compound	space group	theory	cell volume per atom [Å³/atom]
trigonal Ba4SiB9N9F12	P3	r2SCAN meta-GGA	13